Calculated properties

Task: estimate the PW91 result for Sc1 Tl9 Y2 (space group P-3m1, no. 164).
Answer: density of states within about 0.4 eV of the Fermi energy 0.517 states/eV per atom

Task: estimate the PBE result for Cr1 Pt1 Te2 (space group P-3m1, no. 164) (remark: doubtful: it includes the strain energy of another functional's geometry).
Answer: ΔHf -0.09 eV atom⁻¹

Task: estimate the LDA result for ZrCoH3 (space group Cmcm).
Answer: calculated band gap 0.00 eV

Q: What does r2SCAN give for the (111) surface of L12 ZrIr3 (space group Pm-3m) (11.5 Å film) (remark: doubtful: it includes the strain energy of another functional's geometry)?
A: The surface energy γ is 2.58 J/m^2.

Task: estimate the PBE+rVV10L result for the As2 Ga2 Sc1 Ta1 (1 1 0) surface (space group F222, no. 22) (6.6 Å film).
Answer: density of states within about 0.2 eV of the Fermi energy 0.372 states/eV per atom

Task: estimate the PBEsol result for substitutional tin on the niobium site (Sn_Nb) in C3 Hf1 Nb1 Ta1 (space group I4mm, no. 107) (1 in 5).
Answer: density of states within about 0.4 eV of the Fermi energy 0.288 states/eV per atom

Q: What does PBE give for the Mo1 Pt2 (0 0 1) surface (space group Immm, no. 71) (4.2 Å film)?
A: The density of states within about 0.2 eV of the Fermi energy is 1.975 states/eV per atom.

Q: What does PBEsol give for Hf1 O8 Sn2 Ti1 (space group Imm2, no. 44)?
A: The cell volume per atom is 11.8 Å^3/atom.

Q: What does LDA give for the (110) surface of TiZrCN (space group P4/mmm) (6.7 Å film)?
A: The density of states within about 0.2 eV of the Fermi energy is 0.307 states/eV per atom.

Q: What does LDA give for the (1 0 0) face of lakargiite (CaZrO3) (5.8 Å film) (remark: doubtful: it includes the strain energy of another functional's geometry)?
A: The surface energy γ is 1.46 J/m^2.

Q: What does PET-MAD-S 1.6 (machine-learned potential) give for Al1 As2 Ga1 In2 Sb2 (space group Pmm2, no. 25)?
A: The cell volume per atom is 28.6 Å^3/atom.

Task: estimate the PBEsol result for the Ge1 Sn1 Te2 (11-20) surface (space group C2/m, no. 12) (4.3 Å film).
Answer: mean nearest-neighbour (NN) spacing 2.803 Å, film thickness (nucleus to nucleus) 2.275 Å and shortest interatomic contact 2.755 Å

Q: What does PBE+D3(BJ) give for Ga1 In3 S1 Se3 (space group Cm, no. 8)?
A: The average interlayer spacing is 8.148 Å.

Task: estimate the PBE result for BaPbNb2O6 (space group P4/mmm).
Answer: density of states within about 0.4 eV of the Fermi energy 0.294 states/eV per atom

Q: What does PBEsol give for the Ge1 Si2 (1 0 0) surface (space group C2/m, no. 12) (17.5 Å film, hydrogen-capped)?
A: The slab thickness between the outermost non-H nuclei is 15.52 Å and the shortest distance between non-H atoms is 2.345 Å.

Q: What does r2SCAN give for the w-BN (11-20) surface (space group P63mc, no. 186) (10.2 Å film)?
A: The IP is 6.95 eV.

Task: estimate the r²SCAN+D3(BJ) result for a sheet of TaSnS4 (space group P2/m) (1 layer).
Answer: cleaving energy 0.34 J/m^2

Task: estimate the PBEsol result for the (110) surface of B2 NiAl (space group Pm-3m) (8.2 Å film).
Answer: density of states within about 0.2 eV of the Fermi energy 0.523 states/eV per atom

Q: What does PBEsol give for the (010) surface of ZrVSe4 (space group Pc) (6.3 Å film)?
A: The mean nearest-neighbour (NN) spacing is 2.403 Å, the film thickness (nucleus to nucleus) is 6.396 Å and the shortest interatomic contact is 2.332 Å.

Q: What does PBE0 give for Ba3 O5 Sn1 (space group I4/mcm, no. 140)?
A: The calculated band gap is 3.57 eV.

Q: What does LDA give for CdCl2-type NiI2 (remark: not the ground state; doubtful: it includes the strain energy of another functional's geometry)?
A: The ΔHf is -0.37 eV atom⁻¹.
Experimentally, NiI2 (R-3m) has a formation enthalpy of -86 kJ/mol (hexagonal).

Q: What does PBE+D3(BJ) give for substitutional cadmium on the indium site (Cd_In) in Ga3 In1 S4 (space group P3m1, no. 156) (1 in 4)?
A: The cell length a is 3.673 Å, the lattice parameter c is 15.26 Å, the average distance from the dopant site to its 4 nearest neighbors is 2.521 Å and the volumetric strain based on volume per atom is -1.210 %.

Q: What does PBEsol give for the beta-CuCl (11-20) surface (7.4 Å film)?
A: The IP is 5.35 eV.

Q: What does AM05 give for Au1 Ga1 Li2 (space group F-43m, no. 216) (remark: doubtful: it includes the strain energy of another functional's geometry)?
A: The ΔHf is -0.49 eV atom⁻¹.